Computed values

r2SCAN meta-GGA run on YCuOSe (space group P4/nmm) finished: shear modulus = 39 GPa, Young's modulus = 103 GPa
r2SCAN meta-GGA run on Ag3PdGaO4 (space group P21/m), no spin finished: formation energy = -0.80 eV/atom
r2SCAN meta-GGA run on RbK₂LiGe₃Si (space group P2₁2₁2₁), (001) slab finished: ionization energy = 2.36 eV
r²SCAN+DMFT at 600 K with a fixed double counting, paramagnetic run on TiCd₂ (space group P6/mmm), double counting: fixed, bands: r2scan, kelvin: 600 finished: paramagnet's gap by DMFT = 0.0 eV, mass enhancement by DMFT = 1.46, electronic heat capacity coefficient γ by DMFT, per formula unit = 10.7 mJ/(mol K²), paramagnet's largest lasting local moment along one axis by DMFT = 0.56 μB, largest instantaneous local moment along one axis by DMFT = 1.84 μB